| formula | space group | system | functional | separation of the neighboring copper atoms pulled apart most when sheared to 0% strain [Å] | separation of the neighboring copper atoms pulled apart most when sheared to 1.4% strain [Å] | separation of the neighboring copper atoms pulled apart most when sheared to 3.5% strain [Å] | separation of the neighboring copper atoms pulled apart most when sheared to 7% strain [Å] | separation of the neighboring copper atoms pulled apart most when sheared to 10.5% strain [Å] | separation of the neighboring copper atoms pulled apart most when sheared to 12.2% strain [Å] |
|---|---|---|---|---|---|---|---|---|---|
| copper (Cu) | Fm-3m | under (110)[1-10] shear, all other stress components relaxed | r²SCAN | 2.527 | 2.536 | 2.551 | 2.579 | 2.610 | 2.626 |